Calculated properties

Calculations on Tm2Mn2Co15 (R-3m, rhombohedral) with r²SCAN (remark: 4f moments left out) yield a total magnetic moment per atom of 1.65 μ_B/atom. Calculations on TaTeS (P2/m, monoclinic) with r²SCAN yield a total magnetic moment per atom of 0.00 μ_B/atom. With r2SCAN+rVV10, we obtain for Au4In3Sn2Sb (P3m1, trigonal) a total magnetic moment per atom of 0.00 μ_B/atom. Calculations on LiBiP4O12 (C2/c, monoclinic) with HSE06 yield a total magnetic moment per atom of 0.00 μ_B/atom. With r2SCAN+rVV10, we obtain for Y2GeSe4 (Fd-3m, cubic) a total magnetic moment per atom of 0.00 μ_B/atom. With HSE06+D3, we obtain for Cd2ZnS3 (Imm2, orthorhombic) a total magnetic moment per atom of 0.00 μ_B/atom. With r²SCAN, we obtain for CaAl2Si6O16 (P1, triclinic) a total magnetic moment per atom of 0.00 μ_B/atom. Calculations on LaTiO2N (LTON) (I212121, orthorhombic) with HSE06 yield a total magnetic moment per atom of 0.00 μ_B/atom. Calculations on Li12Fe4TaO3(HPO4)3(PO4)4(OH) (P1) with r2SCAN+U (remark: the magnetic order is undecided) yield a total magnetic moment per atom of 0.00 μ_B/atom. Calculations on LiAg23(PO4)8 (I-4, tetragonal) with r2SCANh yield a total magnetic moment per atom of 0.00 μ_B/atom. With r²SCAN, we obtain for DyNi4In6 (I-42m, tetragonal) (remark: 4f moments left out) a total magnetic moment per atom of 0.00 μ_B/atom. With r²SCAN, we obtain for calcium dihydroxide-II a total magnetic moment per atom of 0.00 μ_B/atom. Calculations on Li2Pb2S3 (C2/m) with r2SCAN+rVV10 yield a total magnetic moment per atom of 0.00 μ_B/atom. With r²SCAN, we obtain for TiMoB2 (Amm2, orthorhombic) a total magnetic moment per atom of 0.00 μ_B/atom. Calculations on NaAlTe2 (Ibam, orthorhombic) with r²SCAN yield a total magnetic moment per atom of 0.00 μ_B/atom. With r²SCAN, we obtain for CaIn2O4 (Fd-3m) a total magnetic moment per atom of 0.00 μ_B/atom. With r2SCAN+rVV10, we obtain for Tb8Cu3Te16 (P1, triclinic) (remark: 4f moments left out) a total magnetic moment per atom of 0.00 μ_B/atom. With GGA-PBEsol, we obtain for rock-salt ZrN (Fm-3m) a total magnetic moment per atom of 0.00 μ_B/atom. Calculations on Zr2MnFe3 (P63/mmc, hexagonal) with r²SCAN yield a total magnetic moment per atom of 1.22 μ_B/atom. Calculations on ZnBeSe2 (I-42d, tetragonal) with r2SCAN+rVV10 yield a total magnetic moment per atom of 0.00 μ_B/atom. With r²SCAN, we obtain for Mn3CuAl4 (Pmmm, orthorhombic) a total magnetic moment per atom of 0.00 μ_B/atom. With GGA-PBEsol, we obtain for YAG (yttrium aluminium garnet) a total magnetic moment per atom of 0.00 μ_B/atom. Calculations on γ-Ti3O5 (C2/c) with r2SCAN+rVV10 yield a total magnetic moment per atom of 0.25 μ_B/atom. Calculations on La2UTe4 (I-42d, tetragonal) with r2SCAN+rVV10 (remark: the magnetic order is undecided) yield a total magnetic moment per atom of 0.54 μ_B/atom. Calculations on rock-salt YSe (Fm-3m) with r2SCAN+rVV10 yield a total magnetic moment per atom of 0.00 μ_B/atom. With LDA, we obtain for Bi3Te4 (R-3m, rhombohedral) a total magnetic moment per atom of 0.00 μ_B/atom. Calculations on Bi3Se2S2 (C2/m) with r2SCAN+rVV10 yield a total magnetic moment per atom of 0.00 μ_B/atom. Calculations on KCu4Sb2 (R-3m, rhombohedral) with r²SCAN yield a total magnetic moment per atom of 0.00 μ_B/atom. Calculations on NaMgAs (P4/nmm, tetragonal) with r2SCAN+rVV10 yield a total magnetic moment per atom of 0.00 μ_B/atom. Calculations on Ca3Au2Bi2 (Immm, orthorhombic) with r²SCAN yield a total magnetic moment per atom of 0.00 μ_B/atom. Calculations on LaLuO2 (R-3m) with r²SCAN yield a total magnetic moment per atom of 0.00 μ_B/atom. Calculations on Ba8Zn15BeO24 (Fmm2, orthorhombic) with r2SCANh yield a total magnetic moment per atom of 0.00 μ_B/atom.